Computed values

baddeleyite-type hafnium oxide, La incorporated on the Hf sublattice neighboring interstitial H, charge -1, spin 1/2, about C1 symmetry, nucleus: Hf with 7 O at 2.03 to 2.26 Å and 1 H at 2.37 Å, with the most spin
functional: HSE
remark: hardly checked against measurements for such a metal; this charge is never the stable one; the orbital term is left out, and may be large; the isotropic part lacks core polarization
¹⁷⁷Hf HFC principal value A_ii (lowest in magnitude): -5.39 MHz
hafnium-177 hyperfine interaction tensor eigenvalue with the middle absolute value: -23.1 MHz
¹⁷⁷Hf A-tensor eigenvalue of largest magnitude: -32.1 MHz